- NiB on ZnO(10-10): DFT-r2SCAN specific interfacial energy 0.85 J m⁻²
- AlGaAs₂(001) with a Pd₅B₂ overlayer: DFT-r2SCAN specific interfacial energy 0.62 J m⁻²
- α-Ga₂O₃(0001) with a Cu overlayer: DFT-r2SCAN specific interfacial energy 1.81 J m⁻²
- CdS(101̄0) with a NbPt₂ overlayer: DFT-r2SCAN specific interfacial energy 1.30 J m⁻²
- ZrZn2 on Ge(111): DFT-r2SCAN specific interfacial energy 0.27 J m⁻²
- Cd₂SeTe(001) with a PdTe₂ overlayer: DFT-r2SCAN specific interfacial energy 0.59 J m⁻²
- Ge(111) with a TaPt₂ overlayer: DFT-r2SCAN specific interfacial energy 0.76 J m⁻²
- Si(001) with a La₅Si₃ overlayer, with Se segregated at the interface: DFT-r2SCAN specific interfacial energy -0.57 J m⁻²
- Si(110) with a HfC overlayer: DFT-r2SCAN specific interfacial energy 1.17 J m⁻²
- RuB2 on O-terminated diamond(001): DFT-r2SCAN specific interfacial energy -0.11 J m⁻²
- Si(111) with an Y₅Si₃ overlayer, with S segregated at the interface: DFT-r2SCAN specific interfacial energy -0.67 J m⁻²
- 4H-SiC(0001̄) with a RuO₂ overlayer: DFT-r2SCAN specific interfacial energy -3.28 J m⁻²
- diamond(110) with a HfSi₂ overlayer: DFT-r2SCAN specific interfacial energy 3.50 J m⁻²
- AlGaN₂(0001) with a RuO₂ overlayer: DFT-r2SCAN specific interfacial energy -2.02 J m⁻²
- GaN(101̄0) with a ScIn₃ overlayer: DFT-r2SCAN specific interfacial energy 0.85 J m⁻²
- Ta2Si on ZnO(0001): DFT-r2SCAN specific interfacial energy -1.08 J m⁻²
- YGa on SiGe(110): DFT-r2SCAN specific interfacial energy -0.14 J m⁻²
- Si(001) with a TiSi₂ overlayer, with W segregated at the interface: DFT-r2SCAN specific interfacial energy 1.37 J m⁻²
- Cd₂SeTe(001) with a ZrNi₂Si₂ overlayer: DFT-r2SCAN specific interfacial energy 1.07 J m⁻²
- Si(001) with an YZn overlayer: DFT-r2SCAN specific interfacial energy -0.29 J m⁻²
- GaAs(001) with a TiPt₃ overlayer: DFT-r2SCAN specific interfacial energy 0.56 J m⁻²
- 4H-SiC(0001̄) with a PtGe overlayer: DFT-r2SCAN specific interfacial energy 1.27 J m⁻²
- α-Ga₂O₃(0001) with a Ta₂C overlayer: DFT-r2SCAN specific interfacial energy -0.96 J m⁻²
- β-Ga₂O₃(100) with a TaB₂ overlayer: DFT-r2SCAN specific interfacial energy 1.20 J m⁻²